formula  symmetry  case  functional  remark  result  lab value
ScTaO4  I-4m2  -0.75% uniaxial strain along [001]  DFT-LDA  -  strain energy E_s 0.410 meV atom⁻¹; axial stress under uniaxial loading (tensile positive) -1.005 GPa  -
Sr3Mg2CoO6  C2  -  PBE0  -  net spin moment 0.25 μB/atom  -
hexagonal Ru5W  P-62m  -  HSE06 hybrid DFT  -  N(E) within ~0.2 eV of E_F 0.603 states/eV per atom; VRH shear modulus G 219.0 GPa; Young's modulus (Voigt–Reuss–Hill average) 545.5 GPa; second-order elastic constant C11 634.8 GPa; second-order elastic constant C12 223.0 GPa; second-order elastic constant C13 190.9 GPa  -
hexagonal tricobalt nitride  -  (11-20) plane strained biaxially by -2.25%  DFT (PBEsol)  without LO-TO splitting  maximum zone-center phonon frequency (no LO-TO splitting) 628 cm^-1  -
Ni2Au  I4/mmm  -  DFT-LDA  -  average volume per atom 12.4 Å³/atom  -
cubic PtIrMo6  Pm-3  -  r2SCAN-L  -  average volume per atom 15.6 Å³/atom  -
cubic PtCo3Si8  Pm-3m  -  r2SCAN-L  -  N(E) within ~0.4 eV of E_F 0.321 states/eV per atom  -
rhombohedral potassium sulfhydrate (KHS)  R3m  -  HSE06 hybrid DFT  -  density 1.680 g/cm3; mean nearest-neighbour (NN) spacing 1.861 Å; unit-cell parameter a 4.985 Å; lattice constant c 9.940 Å; mean K-site bond distance (CN = 3) 2.901 Å  KHS (R-3m): density = 1.69 g/cm³
AuIn2  P4/mmm  -  HSE06 hybrid DFT  -  N(E) within ~0.2 eV of E_F 0.277 states/eV per atom  -
rhombohedral AlZn3Mg2  R-3m  -  vdW-DF-cx  -  N(E) within ~0.2 eV of E_F 0.323 states/eV per atom  -
hexagonal TiBe2  P6/mmm  -  HISS  -  N(E) within ~0.2 eV of E_F 0.394 states/eV per atom; average electron speed at the Fermi level 5.811 10⁵ m/s  -
trigonal Al2GaAs3  P3m1  (11-20) biaxial strain, ε_∥ = +2.4%, ε_⊥ = 0  DFT-LDA  -  strain energy E_s 13.68 meV atom⁻¹; average in-plane stress (tensile positive) 3.952 GPa  -
orthorhombic Ta2TiSb  Ama2  -  revTPSS  doubtful: the average over energy may be far from the value at the Fermi level itself, and can even change the other way  N(E) within ~0.2 eV of E_F 1.048 states/eV per atom  -
tetragonal HfZnCu2Se4  I-42m  -  vdW-DF3-opt1  doubtful: it includes the strain energy of another functional's geometry  formation enthalpy -0.57 eV/atom  -
orthorhombic ordered In0.8Al0.2P0.6Sb0.4  Imm2  at 8 GPa  r2SCAN meta-GGA  -  calculated lowest direct bandgap 0.790 eV  -
tetragonal SnPt2ZnSr  I-4m2  -  DFT-LDA  -  formation enthalpy -0.67 eV/atom  -
rhombohedral ordered AlP0.25As0.25Sb0.5  R3m  -  r2SCAN meta-GGA  -  average volume per atom 25.4 Å³/atom  -
tetragonal ordered In0.25Ga0.25Al0.5P  P-4m2  -  DFT (PBEsol)  -  θ_D from the mean sound velocity 417.4 K  -
tetragonal Ir2Nb  I4/mmm  -  PET-OMat-S (machine-learned potential)  doubtful: the cell is unstable against strain in DFT  second-order elastic constant C11 187.0 GPa; second-order elastic constant C12 370.6 GPa; second-order elastic constant C13 184.0 GPa; second-order elastic constant C33 419.6 GPa; second-order elastic constant C44 79.01 GPa  -
monoclinic calcium metavanadate (CaV2O6)  C2/m  (001) plane strained biaxially by -3%  HSE06+BSE  -  E_b^exc of the direct-exciton ground state 1.778 eV; lowest bright exciton energy 2.793 eV; refractive index at λ = 589 nm from the Bethe–Salpeter equation 2.150  -
monoclinic AgCu2Ba3O6  C2/m  -  MACE-MPA-0 (machine-learned potential)  -  average volume per atom 16.3 Å³/atom  -
trigonal Cd5HgS3Se3  P3m1  -  WC  -  average volume per atom 26.8 Å³/atom  -
cubic ZnMnIn2F6  Fm-3m  -  PBEsol+SOC  -  net spin moment 0.50 μB/atom  -
tetragonal Rh2WMg  P4/mmm  (100) plane strained biaxially by +4.5%  TASK  -  N(E) within ~0.2 eV of E_F 0.626 states/eV per atom  -